First-principles data

compound	system	functional	remark	result
a-InGaZnO₄ terminated by OH at an areal density of 6.9 nm⁻²	those unreacted O-H bonds that were held in place (4 per cell) around the step O-H* + O-SiH3* → (O)2SiH2* + H2 (earlier: SiH3(NiPr2) binds at O-H and loses NiPr2 as HNiPr2), 1.2 nm² surface cell	finite-field PBEsol	not checked against measurements; one small patch, and a learned potential made the glass; each bond is taken as a local mode	summed infrared intensity of their stretches (before the step, field normal to the surface) 57 km/mol
Si(100)-(2×1), with one OH and one H on each dimer, and every OH on the same side of the row	those unreacted Si-H bonds that were held in place (3 per cell) around the step O-H* + HfCl4 → O-HfCl3* + HCl, 1.2 nm² cell	finite-field PBEsol	not checked against measurements; the product may have lower forms; each bond is taken as a local mode	summed infrared intensity of their stretches (after the step, field normal to the surface) 19 km/mol
α-quartz SiO₂(0001) surface with 9.7 geminal silanols/nm²	those unreacted O-H bonds that were held in place (11 per cell) around the step O-H* + SiMe3(NMe2) → O-SiMe3* + HNMe2, 1.4 nm² surface cell	finite-field PBEsol	not checked against measurements; the product may have lower forms; each bond is taken as a local mode	summed infrared intensity of their stretches (after the step, field normal to the surface) 71 km/mol